## Ni3Si (trinickel silicide) [Pm-3m], interstitial chlorine diffusion, HCl and H2 partial pressures of 1 bar each, dilute-solution approximation, compound formation neglected
PBEsol + harmonic transition-state theory on rescaled r2SCAN geometries and vibrations results
remark: not checked against measurements; the small cell strains the interstitial, raising its energy; the small cell strains the saddle, raising its energy; reaching this path from the most stable site may cost more
log10 of the permeability in atoms/(m s) (100 °C): -81.1
log10 of the permeability in atoms/(m s) (400 °C): -37.3
log10 of the permeability in atoms/(m s) (800 °C): -16.9

## amorphous In-Ga-Zn oxide (In:Ga:Zn = 3:1:1), O atom (of a hydroxyl; neighbours Ga at 1.93 Å (which has 5 O), Ga at 2.11 Å (6 O), In at 2.62 Å (6 O); H at 0.982 Å; 0.98 Å from the defect) at interstitial H (charge +1; as a hydroxyl; nearest metals Ga at 2.4 Å, In at 2.6 Å, Ga at 2.6 Å, In at 2.9 Å and In at 2.9 Å), 1 eV broadening, energy scale calibrated to ZnO's measured peak
LAK with a full core hole on r2SCAN geometries results
remark: such values missed their lab check; a learned potential made the glass
onset of the O K-edge absorption (where the cross-section reaches 0.25 Mb): 533.84 eV
centroid of the O K-edge absorption (over 528 to 548 eV): 539.44 eV
peak energy of the O K-edge absorption (1st of 2 peaks): 537.3 eV
peak energy of the O K-edge absorption (2nd of 2 peaks): 543.7 eV

## amorphous InGaZnO_x (In/Ga/Zn molar ratio 2/1/2), O atom (bonded to 1 In, 1 Ga and 2 Zn; 2.54 Å from the defect) at an O vacancy holding one H (charge -1; as H on metal; the missing O was bonded to 1 In, 1 Ga and 1 Zn; nearest metals Ga at 1.5 Å, Zn at 1.9 Å, In at 2.0 Å, Zn at 3.4 Å and Zn at 3.7 Å)
HSE06 on r2SCAN geometries results
remark: such values missed their lab check; a learned potential made the glass; it may ionize in a larger cell; metals trap two of the electrons, and in HSE06 such forms are almost never as stable as charge +1
quadrupole coupling C_Q of ¹⁷O: 3.35 MHz

## amorphous InGaZnO_x (In/Ga/Zn molar ratio 2/1/3), O atom (neighbours Zn at 1.94 Å (which has 3 O), Zn at 1.97 Å (3 O), Zn at 2.01 Å (4 O), Zn at 2.06 Å (4 O); 3.24 Å from the defect) at an O vacancy (charge 0; the missing O was bonded to 2 In and 2 Zn; nearest metals In at 1.3 Å, Zn at 2.1 Å, In at 2.4 Å, Zn at 3.1 Å and Zn at 3.1 Å)
r2SCAN with half a core hole results
remark: such values missed their lab check; a learned potential made the glass
shift of the onset of the O K-edge absorption (relative to the same atom without the defect): -0.31 eV
shift of the centroid of the O K-edge absorption (relative to the same atom without the defect): 0.04 eV

## β-Si3N4(0001) with 6.0 NH2 and 6.0 NH per nm², band of the twist of NH2 bonded to Hf and Si (mixed with the rock of NH2 bonded to Hf and Si; one mode per cell) at the reacting site after the step N-Hf(NH2)(NEtMe)2* + NH3 → N-Hf(NH2)2(NEtMe)* + HNEtMe (earlier: Hf(NEtMe)4 binds at N-H and loses NEtMe as HNEtMe, then NH3 replaces the grafted group's NEtMe with NH2, releasing HNEtMe), 1.5 nm² cell
GGA-PBEsol results
remark: not checked against measurements; the product may have lower forms; rough, from few k-points
infrared intensity (per cell, summed over both in-plane directions): 220 km/mol

## monoclinic hafnium(IV) oxide [P21/c], lutetium on the hafnium site, charge +1, spin 1, about C1 symmetry, nucleus: Lu with 7 O at 2.15 to 2.35 Å, part of the defect, 2.35 Å from the atom with the most spin
HSE results
remark: a lower, rearranged state exists; the isotropic part lacks core polarization
principal ¹⁷⁵Lu hyperfine value (smallest in size): -14.9 MHz
principal ¹⁷⁵Lu hyperfine value (middle in size): -21.0 MHz
principal ¹⁷⁵Lu hyperfine value (largest in size): -22.9 MHz

## tetragonal (P42/nmc) Hf0.5Zr0.5O2 with Ga on 9.38% of the cation sites and P on 9.38% of the cation sites, stress-free, one quasi-random Hf13Zr13Ga3P3O64 cell
DFT-LDA results
remark: not checked against measurements; the tetragonal cell is distorted, and is tetragonal only on average
mean optical permittivity: 5.05

## bare Pt(111), ordered monolayer of the phosphonic acid C11H26NO3P (R-PO(OH)2 → RPO3H* + ½ H2, R = 11-aminoundecyl), 4.28 molecules per nm², 2 per cell
rev-vdW-DF2 results
remark: this kind of calculation missed its lab check; such changes were mostly too negative
change in work function on coating: -2.88 eV

## V2N [P-31m], Cd on V's site
r²SCAN results
remark: not checked against measurements
solution energy (against bulk Cd and bulk V): 4.38 eV

## bimolecular surface reaction of Zn(C2H5)2Cl and WO2Cl adsorbates to WO2(C2H5)Cl and Zn(C2H5)Cl adsorbates on the (110) face of tungsten
harmonic transition-state theory on optB88-vdW//rev-vdW-DF2 results
remark: the same calculation in rev-vdW-DF2 missed its lab check on barriers; a bond is so stretched that an adsorbate may be little more than its pieces; the barrier may be far too high, as the path may not begin at the reactant's lowest pose; the path may not begin at the reactant's pose; only an estimate, as no saddle converged; a reactant or product has no intact minimum
log10 of the forward rate constant in s⁻¹ (200 °C, per site at unit coverages): 10.0
log10 of the forward rate constant in s⁻¹ (300 °C, per site at unit coverages): 10.5
log10 of the forward rate constant in s⁻¹ (400 °C, per site at unit coverages): 10.8

## beta-carborundum, vanadium on the silicon site, 3C polytype, charge -1, spin 1, about Td symmetry, nucleus: C with 4 Si at 1.88 to 1.90 Å, 3.61 Å from the atom with the most spin, mean of 12 alike
r2SCAN on HSE06 geometries results
net spin on the atom (in its Voronoi cell): 0.000 electrons

## amorphous In-Ga oxide (In:Ga = 1:5), O atom (bonded to 1 In and 2 Ga; 2.60 Å from the defect) at interstitial H (charge +1; as a hydroxyl; nearest metals Ga at 2.4 Å, Ga at 2.6 Å, Ga at 2.9 Å, Ga at 2.9 Å and In at 3.1 Å)
LAK on r2SCAN geometries results
remark: such values missed their lab check; a learned potential made the glass; includes a lasting rearrangement of the glass; the sign means little, as η is near 1
quadrupole coupling C_Q of ¹⁷O: -5.18 MHz

## ordered Mg0.25Zn0.75Se [P-43m], cobalt in an interstitial position, chemically ordered alloy
r²SCAN results
Bader charge of the Co atom (defect charge +2): 0.75 e
Bader charge of the Co atom (defect charge +1): 0.50 e
Bader charge of the Co atom (defect charge 0): 0.23 e

## cubic boron monoarsenide [F-43m], complex formed by a boron-site vacancy and carbon on the arsenic site, charge -1, C3v symmetry, local vibrational mode: the 5th highest of 5, 2-fold degenerate, in a phonon gap
r²SCAN results
remark: its lab check passed, but had no case like this; the ground state's spin is unsure; another spin is lower in r2SCAN
harmonic wavenumber: 408 cm-1
harmonic wavenumber (¹³C in place of ¹²C at the defect's C): 403 cm-1

## gaseous TaCl5(NHMe2), name: pentachloro(dimethylamine)tantalum
G0W0@ωB97X-D3(BJ)//ωB97X-D3(BJ) results
remark: not checked against measurements
binding energy of occupied level 19 (counted from the highest, with levels of like energy grouped): 25.2 eV
binding energy of occupied level 20 (counted from the highest, with levels of like energy grouped): 29.9 eV

## wurtzite zinc monoxide, complex formed by copper on the zinc site and aluminum on the zinc site, charge +1, spin 1/2, about Cs symmetry, nucleus: Al with 4 O at 1.77 to 1.79 Å, part of the defect, 3.28 Å from the atom with the most spin
DD-PBE0 on HSE06 geometries results
remark: the isotropic part lacks core polarization
isotropic ²⁷Al hyperfine coupling a: -0.23 MHz
axial ²⁷Al hyperfine coupling b (A∥ = a + 2b): 0.55 MHz